Calculated properties

At the HSE06 level, La6AsP3Se2 (space group No. 5) (biaxially strained by +2.4% in the (100) plane) shows a near-Fermi-level density of states (DOS, window half-width ≈ 0.4 eV) of 0.284 states/eV per atom, an energy difference ΔE with respect to the unstrained lattice of 12.30 meV atom⁻¹ and a half-trace of the in-plane stress tensor (compression negative) of 2.863 GPa.
At the HSE06+D3(BJ) level, YNiNS (space group No. 166) shows a calculated bandgap energy of 0.0 eV.
According to PBEsol, CaSr3S4 (space group P4/mmm) (-1.5% biaxial strain in the (100) plane) has a low-frequency dielectric constant of 12.
According to r2SCAN, zinc cadmium selenide (ZnCd2Se3) (space group No. 24) has a formation enthalpy of -0.7 eV per atom.
At the rSCAN level, ordered Ga0.75In0.25P0.75Sb0.25 (space group No. 38) (remark: doubtful: it includes the strain energy of another functional's geometry) shows a formation enthalpy of -0.4 eV per atom.
According to HSE06, AlB2P2Sb (space group No. 156) has a cell volume per atom of 17 Å³/atom.
At the rMS-RPBEl level, AgAuO2 (space group Pmmm) (on the lattice of AgCuO2) shows a near-Fermi-level density of states (DOS, window half-width ≈ 0.2 eV) of 0.271 states/eV per atom and a Fermi velocity averaged over the Fermi surface of 3.471 10⁵ m/s.
According to r2SCAN+rVV10, potassium lutetium indium bromide (KLuIn2Br6) (space group No. 146) (remark: doubtful: it relaxed to a cell whose proportions differ from the given one's by over 8%) has a hole eff. mass (directional harmonic avg.) of 2.454 m0.
At the rVV10 level, lithium strontium silver oxide (LiSr2AgO4) (space group No. 123) (uniaxial strain ε = +1.5% along [001]) shows a cell volume per atom of 14 Å³/atom.
At the HSE06+D3(BJ) level, lead(IV) chloride (PbCl4) (space group No. 15) (at 3 GPa) shows a cell volume per atom of 25 Å³/atom.
According to HSE06, GaAl3BAs5 (space group No. 160) (biaxially strained by -1.5% in the (0001) plane) (remark: without LO-TO splitting) has an ω_max(Γ) of 647 cm^-1.
At the PBEsol level, magnesium copper phosphide (MgCuP) (space group No. 216) shows a B0 of 88 GPa.